DFT results

Crystal	Space group	System	lab value	Functional	Remark	Result
rhombohedral Be2AlF7	R-3	temperature: 300, grain: 20	-	r2SCAN meta-GGA	-	largest principal value of the r2SCAN BTE lattice thermal conductivity tensor at 300 K 6.19 W/mK; Tr(κL)/3 of the isotopically pure material at 300 K (BTE, r2SCAN functional) 5.51 W/mK; Γ_4ph/Γ_total of heat-carrying phonons at 300 K (r2SCAN, BTE) 15.4 %; Λ50 at 300 K (phonon BTE, r2SCAN) 5.3 nm; r2SCAN phonon thermal conductivity in the a direction at 300 K from Boltzmann transport theory 6.19 W/mK; BTE-calculated b-direction phonon thermal conductivity κph at 300 K in r2SCAN 6.19 W/mK
tetragonal Be3Sn2P4Se	I-4m2	temperature: 300, grain: 20	-	r2SCAN meta-GGA	-	largest principal value of the r2SCAN BTE lattice thermal conductivity tensor at 300 K 42.16 W/mK; Tr(κL)/3 of the isotopically pure material at 300 K (BTE, r2SCAN functional) 38.65 W/mK; Γ_4ph/Γ_total of heat-carrying phonons at 300 K (r2SCAN, BTE) 4.9 %; Λ50 at 300 K (phonon BTE, r2SCAN) 151.8 nm; r2SCAN phonon thermal conductivity in the a direction at 300 K from Boltzmann transport theory 42.16 W/mK; BTE-calculated b-direction phonon thermal conductivity κph at 300 K in r2SCAN 42.16 W/mK
monoclinic BeB2O4	Cc	-	-	r2SCAN meta-GGA	-	largest principal value of the r2SCAN BTE lattice thermal conductivity tensor at 300 K 97.78 W/mK; phonon thermal conductivity divided by linear expansion coefficient at 300 K from r2SCAN 28.61 MW/m
tetragonal AlSbO4	I4_1md	-	-	r2SCAN meta-GGA	-	largest principal value of the r2SCAN BTE lattice thermal conductivity tensor at 300 K 31.66 W/mK; phonon thermal conductivity divided by linear expansion coefficient at 300 K from r2SCAN 6.39 MW/m
K4PbGe3	I-4	-	-	r2SCAN meta-GGA	-	largest principal value of the r2SCAN BTE lattice thermal conductivity tensor at 300 K 0.32 W/mK
tetragonal Hg2CdZnSe4	I-42m	temperature: 300	-	r2SCAN+rVV10	-	largest principal value of the r2SCAN BTE lattice thermal conductivity tensor at 300 K 0.83 W/mK; Tr(κL)/3 of the isotopically pure material at 300 K (BTE, r2SCAN functional) 0.72 W/mK; Γ_4ph/Γ_total of heat-carrying phonons at 300 K (r2SCAN, BTE) 43.4 %; Λ50 at 300 K (phonon BTE, r2SCAN) 6.1 nm; r2SCAN phonon thermal conductivity in the a direction at 300 K from Boltzmann transport theory 0.83 W/mK; BTE-calculated b-direction phonon thermal conductivity κph at 300 K in r2SCAN 0.83 W/mK
double perovskite Sr2AlTaO6	Fm-3m	temperature: 300, grain: 20	-	r2SCAN meta-GGA	-	largest principal value of the r2SCAN BTE lattice thermal conductivity tensor at 300 K 9.45 W/mK; Tr(κL)/3 of the isotopically pure material at 300 K (BTE, r2SCAN functional) 9.47 W/mK; Γ_4ph/Γ_total of heat-carrying phonons at 300 K (r2SCAN, BTE) 15.0 %; Λ50 at 300 K (phonon BTE, r2SCAN) 6.8 nm; r2SCAN phonon thermal conductivity in the a direction at 300 K from Boltzmann transport theory 9.45 W/mK; BTE-calculated b-direction phonon thermal conductivity κph at 300 K in r2SCAN 9.45 W/mK
LaBiTh2O4	P4/nmm	temperature: 300	-	r2SCAN meta-GGA	-	largest principal value of the r2SCAN BTE lattice thermal conductivity tensor at 300 K 7.93 W/mK; Tr(κL)/3 of the isotopically pure material at 300 K (BTE, r2SCAN functional) 6.10 W/mK; Γ_4ph/Γ_total of heat-carrying phonons at 300 K (r2SCAN, BTE) 5.0 %; Λ50 at 300 K (phonon BTE, r2SCAN) 22.0 nm; r2SCAN phonon thermal conductivity in the a direction at 300 K from Boltzmann transport theory 7.93 W/mK; BTE-calculated b-direction phonon thermal conductivity κph at 300 K in r2SCAN 7.93 W/mK
tetragonal GaAl3N4	I-42m	temperature: 300	-	r2SCAN meta-GGA	-	largest principal value of the r2SCAN BTE lattice thermal conductivity tensor at 300 K 109.47 W/mK; Tr(κL)/3 of the isotopically pure material at 300 K (BTE, r2SCAN functional) 111.93 W/mK; Γ_4ph/Γ_total of heat-carrying phonons at 300 K (r2SCAN, BTE) 1.5 %; Λ50 at 300 K (phonon BTE, r2SCAN) 278.8 nm; r2SCAN phonon thermal conductivity in the a direction at 300 K from Boltzmann transport theory 109.47 W/mK; BTE-calculated b-direction phonon thermal conductivity κph at 300 K in r2SCAN 109.47 W/mK
Ag2MgSnTe4	I-4	temperature: 300	-	r2SCAN+rVV10	-	largest principal value of the r2SCAN BTE lattice thermal conductivity tensor at 300 K 1.08 W/mK; Tr(κL)/3 of the isotopically pure material at 300 K (BTE, r2SCAN functional) 1.06 W/mK; Γ_4ph/Γ_total of heat-carrying phonons at 300 K (r2SCAN, BTE) 30.8 %; Λ50 at 300 K (phonon BTE, r2SCAN) 62.0 nm; r2SCAN phonon thermal conductivity in the a direction at 300 K from Boltzmann transport theory 1.04 W/mK; BTE-calculated b-direction phonon thermal conductivity κph at 300 K in r2SCAN 1.04 W/mK
rhombohedral GeSbTe3	R-3	temperature: 300	-	r2SCAN+rVV10	-	largest principal value of the r2SCAN BTE lattice thermal conductivity tensor at 300 K 2.25 W/mK; Tr(κL)/3 of the isotopically pure material at 300 K (BTE, r2SCAN functional) 1.76 W/mK; Γ_4ph/Γ_total of heat-carrying phonons at 300 K (r2SCAN, BTE) 7.6 %; Λ50 at 300 K (phonon BTE, r2SCAN) 32.2 nm; r2SCAN phonon thermal conductivity in the a direction at 300 K from Boltzmann transport theory 2.25 W/mK; BTE-calculated b-direction phonon thermal conductivity κph at 300 K in r2SCAN 2.25 W/mK
monoclinic AgAuAs2Te2	C2	-	-	r2SCAN+rVV10	-	largest principal value of the r2SCAN BTE lattice thermal conductivity tensor at 300 K 2.03 W/mK
zinc-blende LiF	-	temperature: 300, grain: 20	LiF (Fm-3m): thermal conductivity 0.113 W/(cm K) (single crystal, at 273 or 293 K)	r2SCAN+rVV10	-	largest principal value of the r2SCAN BTE lattice thermal conductivity tensor at 300 K 36.45 W/mK; Tr(κL)/3 of the isotopically pure material at 300 K (BTE, r2SCAN functional) 36.84 W/mK; Γ_4ph/Γ_total of heat-carrying phonons at 300 K (r2SCAN, BTE) 9.0 %; Λ50 at 300 K (phonon BTE, r2SCAN) 17.4 nm; r2SCAN phonon thermal conductivity in the a direction at 300 K from Boltzmann transport theory 36.45 W/mK; BTE-calculated b-direction phonon thermal conductivity κph at 300 K in r2SCAN 36.45 W/mK
trigonal Be4GeTe5	P3m1	temperature: 300	-	r2SCAN+rVV10	-	largest principal value of the r2SCAN BTE lattice thermal conductivity tensor at 300 K 15.63 W/mK; Tr(κL)/3 of the isotopically pure material at 300 K (BTE, r2SCAN functional) 13.41 W/mK; Γ_4ph/Γ_total of heat-carrying phonons at 300 K (r2SCAN, BTE) 12.4 %; Λ50 at 300 K (phonon BTE, r2SCAN) 47.6 nm; r2SCAN phonon thermal conductivity in the a direction at 300 K from Boltzmann transport theory 15.63 W/mK; BTE-calculated b-direction phonon thermal conductivity κph at 300 K in r2SCAN 15.63 W/mK
rhombohedral Ba3La(BO3)3	R-3	temperature: 300	-	r2SCAN meta-GGA	-	largest principal value of the r2SCAN BTE lattice thermal conductivity tensor at 300 K 0.94 W/mK; Tr(κL)/3 of the isotopically pure material at 300 K (BTE, r2SCAN functional) 0.81 W/mK; Γ_4ph/Γ_total of heat-carrying phonons at 300 K (r2SCAN, BTE) 23.1 %; Λ50 at 300 K (phonon BTE, r2SCAN) 10.4 nm; r2SCAN phonon thermal conductivity in the a direction at 300 K from Boltzmann transport theory 0.74 W/mK; BTE-calculated b-direction phonon thermal conductivity κph at 300 K in r2SCAN 0.74 W/mK
orthorhombic BiMnPtO5	Pbam	temperature: 300	-	r2SCAN meta-GGA	without scattering by spins	largest principal value of the r2SCAN BTE lattice thermal conductivity tensor at 300 K 4.65 W/mK; Tr(κL)/3 of the isotopically pure material at 300 K (BTE, r2SCAN functional) 3.91 W/mK; r2SCAN phonon thermal conductivity in the a direction at 300 K from Boltzmann transport theory 3.15 W/mK; BTE-calculated b-direction phonon thermal conductivity κph at 300 K in r2SCAN 3.85 W/mK; κL,c(300 K) from DFT (r2SCAN) + phonon BTE 4.65 W/mK